First-principles data

Within PBE, HgIn(11-20) (R-3m) (slab thickness = 9.3 Å) is found to have a near-Fermi-level density of states (DOS, window half-width ≈ 0.2 eV) of 0.433 states/eV per atom. Within optB88-vdW, B1 TaC(001) (slab thickness = 9.0 Å) is found to have a near-Fermi-level density of states (DOS, window half-width ≈ 0.2 eV) of 0.318 states/eV per atom. tetragonal SnO was studied in PBE+rVV10L, where its near-Fermi-level density of states (DOS, window half-width ≈ 0.2 eV) equals 0.037 states/eV per atom. CrSi(001) (P213) (slab thickness = 4.5 Å) was studied in PBEsol (remark: doubtful), where its near-Fermi-level density of states (DOS, window half-width ≈ 0.2 eV) equals 0.590 states/eV per atom. Within vdW-DF2, a two-dimensional crystal of TiS2 (P-3m1) (1 ML) (remark: doubtful: the average over energy may be far from the value at the Fermi level itself, and can even change the other way) is found to have a near-Fermi-level density of states (DOS, window half-width ≈ 0.2 eV) of 0.130 states/eV per atom. Within LDA, the (10-10) surface of W2Mo (P-3m1) (11.5 Å film) is found to have a near-Fermi-level density of states (DOS, window half-width ≈ 0.2 eV) of 0.664 states/eV per atom. NiAg3 (P4/mmm) was studied in PBEsol (remark: doubtful), where its near-Fermi-level density of states (DOS, window half-width ≈ 0.2 eV) equals 0.554 states/eV per atom. Within PBE, Pd (Fm-3m) is found to have a near-Fermi-level density of states (DOS, window half-width ≈ 0.2 eV) of 2.245 states/eV per atom and a Fermi-surface average of vF of 2.794 10⁵ m/s. Within PBEsol, the (001) surface of WMo2 (Fmmm) (13.3 Å film) is found to have a near-Fermi-level density of states (DOS, window half-width ≈ 0.2 eV) of 0.761 states/eV per atom. Within PBEsol, a (110) slab of CoAl (~8 Å thick) is found to have a near-Fermi-level density of states (DOS, window half-width ≈ 0.2 eV) of 0.702 states/eV per atom. Within PBEsol, AuSe (C2/m) is found to have a near-Fermi-level density of states (DOS, window half-width ≈ 0.2 eV) of 0.177 states/eV per atom and a Fermi-surface average of vF of 5.264 10⁵ m/s. Within PBEsol, RuNi2Si6(001) (Immm) (slab thickness = 17.4 Å) is found to have a near-Fermi-level density of states (DOS, window half-width ≈ 0.2 eV) of 0.337 states/eV per atom. Within PBEsol, Rh3Si2(0001) (P-3m1) (slab thickness = 15.1 Å) is found to have a near-Fermi-level density of states (DOS, window half-width ≈ 0.2 eV) of 0.452 states/eV per atom. MnP-type IrSi(100) (slab thickness = 11.1 Å) was studied in r2SCAN+SOC, where its near-Fermi-level density of states (DOS, window half-width ≈ 0.2 eV) equals 0.616 states/eV per atom. CoFe (Pm-3m) was studied in PBE, where its near-Fermi-level density of states (DOS, window half-width ≈ 0.2 eV) equals 0.721 states/eV per atom, its spin polarisation near the Fermi level equals -62.51 % and its largest local spin magnetic moment μ_spin equals 2.730 Bohr magnetons. Measurements on it find an ordered moment of 2.9 μB (for Fe, ordered alloy, neutron diffraction and magnetometer). Within LDA, a two-dimensional crystal of Bi2Te3-type In2Te3 (2-layer slab) is found to have a near-Fermi-level density of states (DOS, window half-width ≈ 0.2 eV) of 0.390 states/eV per atom. SrSnP (P4/nmm) was studied in PW91, where its near-Fermi-level density of states (DOS, window half-width ≈ 0.2 eV) equals 0.261 states/eV per atom. RuB2(100) (Pmmn) (slab thickness = 7.1 Å) was studied in LDA, where its near-Fermi-level density of states (DOS, window half-width ≈ 0.2 eV) equals 0.287 states/eV per atom. A two-dimensional crystal of Sb3GaSe4Te2 (Cm) (2-layer slab) was studied in rev-vdW-DF2, where its near-Fermi-level density of states (DOS, window half-width ≈ 0.2 eV) equals 0.086 states/eV per atom. The (110) facet of frohbergite (FeTe2) (slab thickness = 11.9 Å) was studied in PBEsol (remark: doubtful), where its near-Fermi-level density of states (DOS, window half-width ≈ 0.2 eV) equals 0.852 states/eV per atom. Within r2SCAN+rVV10, the (001) surface of MoPt2 (Immm) (8.3 Å film) is found to have a near-Fermi-level density of states (DOS, window half-width ≈ 0.2 eV) of 0.843 states/eV per atom. Nb2C(10-10) (P-3m1) (slab thickness = 10.8 Å) was studied in PBEsol, where its near-Fermi-level density of states (DOS, window half-width ≈ 0.2 eV) equals 0.708 states/eV per atom. Within PBE, BC8 Ge(110) (hydrogen-terminated film, 10.0 Å thick) (remark: doubtful) is found to have a near-Fermi-level density of states (DOS, window half-width ≈ 0.2 eV) of 0.023 states/eV per atom. Within optB88-vdW, half-Heusler LuPtBi is found to have a near-Fermi-level density of states (DOS, window half-width ≈ 0.2 eV) of 0.083 states/eV per atom.